First-principles data

## ordered Hf₀.₅Ti₀.₅Si₂ in F222, no. 22, neutral Si-site vacancy (next to 3 Hf, 9 Si and 2 Ti), 36-atom supercell, elemental reference states
PET-MAD-S 1.6 (machine-learned potential) results
defect formation enthalpy ΔH_f: 1.9 eV

## Co₇Ge₆Hf₄ in Im-3m, no. 229, neutral Hf on the Co site (6-fold site), 34-atom supercell, elemental reference states
DFT-PBE results
remark: doubtful: it includes the strain energy of another functional's geometry
defect formation enthalpy ΔH_f: 1.8 eV

## CuPt-ordered Ga₀.₅Al₀.₅As, neutral As-site vacancy (next to 1 Al and 3 Ga), 28-atom supercell, elemental reference states
DFT-PBE results
defect formation enthalpy ΔH_f: 3.4 eV

## cuprite-type Ag2O in Pn-3m, neutral O vacancy, 48-atom cell, Ag-rich
DFT-r2SCAN results
defect formation enthalpy ΔH_f: 0.3 eV

## CHf₃N₂ in I4/mmm, no. 139, neutral O in an interstitial position, 30-atom supercell, elemental reference states
DFT-r2SCAN results
remark: doubtful
defect formation enthalpy ΔH_f: 0.0 eV

## ordered TiTa₀.₅Nb₀.₅C₂ in R3m, no. 160, neutral Nb on the Ti site (site 2 of 2), 32-atom supercell, elemental reference states
DFT-PBEsol results
defect formation enthalpy ΔH_f: 0.6 eV

## MoTe₈Zr in P422, no. 89, neutral Mo-site vacancy, 40-atom supercell, elemental reference states
PET-OMat-S (machine-learned potential) results
defect formation enthalpy ΔH_f: 1.6 eV

## AsBi₃Zr₅ in P6₃/mcm, no. 193, neutral As-site vacancy, 36-atom supercell, elemental reference states
DFT-r2SCAN results
remark: doubtful: it includes the strain energy of another functional's geometry
defect formation enthalpy ΔH_f: 1.4 eV

## O₇Sc₂Sn₂ in Fd-3m, no. 227, neutral Sc-site vacancy, 44-atom supercell, elemental reference states
DFT (LDA) results
remark: doubtful: it includes the strain energy of another functional's geometry
defect formation enthalpy ΔH_f: 14.1 eV

## periclase (magnesium monoxide), neutral Mg-site vacancy, 32-atom host supercell, O-rich regime
DFT-r2SCAN results
defect formation enthalpy ΔH_f: 3.2 eV

## SnW2MoS8 in P3m1, neutral S-on-W antisite (site 1 of 2), 36-atom cell, from the pure elements
PBE+D3(BJ) results
defect formation enthalpy ΔH_f: 5.0 eV

## ordered BeSe₀.₇₅S₀.₂₅ in P-43m, no. 215, neutral Be-site vacancy, 64-atom supercell, elemental reference states
DFT (LDA) results
remark: doubtful: it includes the strain energy of another functional's geometry
defect formation enthalpy ΔH_f: 3.9 eV

## ZnAl2O4 spinel in Fd-3m, neutral Li interstitial, 28-atom cell, from the pure elements
DFT-PBEsol results
remark: doubtful: it includes the strain energy of another functional's geometry
defect formation enthalpy ΔH_f: 3.2 eV

## ordered GaP₀.₆As₀.₂Sb₀.₂ in Cm, no. 8, neutral Ga-site vacancy (site 5 of 5), 30-atom supercell, elemental reference states
DFT (LDA) results
remark: doubtful: it includes the strain energy of another functional's geometry
defect formation enthalpy ΔH_f: 2.0 eV

## ordered Si₀.₅Ge₀.₅ in Cm, no. 8, neutral Si self-interstitial, 36-atom host supercell, Ge-rich regime
PET-MAD-S 1.6 (machine-learned potential) results
defect formation enthalpy ΔH_f: 4.0 eV

## Rh₂Y in Fd-3m, no. 227, neutral Y-site vacancy, 24-atom host supercell, Rh-rich regime
PET-OMat-S (machine-learned potential) results
defect formation enthalpy ΔH_f: 0.6 eV

## NiSi₂Ti in Pmmn, no. 59, neutral Ti on the Ni site, 32-atom supercell, elemental reference states
PET-OMat-S (machine-learned potential) results
defect formation enthalpy ΔH_f: 0.6 eV

## Ga₃N₂P in P3m1, no. 156, neutral N-site vacancy (site 1 of 4), 36-atom supercell, elemental reference states
PET-MAD-S 1.6 (machine-learned potential) results
defect formation enthalpy ΔH_f: 2.6 eV

## ordered Ge₀.₅Si₀.₅O₂ in C222₁, no. 20, neutral Si on the Ge site, 24-atom supercell, elemental reference states
vdW-DF-cx results
remark: doubtful: it includes the strain energy of another functional's geometry
defect formation enthalpy ΔH_f: -3.5 eV

## ordered Na₀.₅Li₁.₅S in Fd-3m, no. 227, neutral F in an interstitial position, 24-atom supercell, elemental reference states
DFT (LDA) results
defect formation enthalpy ΔH_f: -2.2 eV

## ordered MgGe₀.₅Si₀.₅N₂ in I-4, no. 82, neutral Mg-site vacancy (site 2 of 2), 40-atom supercell, elemental reference states
DFT-r2SCAN results
defect formation enthalpy ΔH_f: 6.8 eV

## TaW7N8 in Pm, neutral W vacancy (site 2 of 7), 32-atom cell, from the pure elements
AM05 results
remark: doubtful: it includes the strain energy of another functional's geometry
defect formation enthalpy ΔH_f: -1.8 eV

## ordered W₀.₅Mo₀.₅SSe in P-6m2, no. 187, neutral S self-interstitial, 24-atom supercell, elemental reference states
optB88-vdW results
remark: doubtful: it includes the strain energy of another functional's geometry
defect formation enthalpy ΔH_f: 3.7 eV

## MgZnO2 in P3m1, neutral Mg-on-Zn antisite, 36-atom cell, from the pure elements
r2SCAN+D3(BJ) results
defect formation enthalpy ΔH_f: -2.5 eV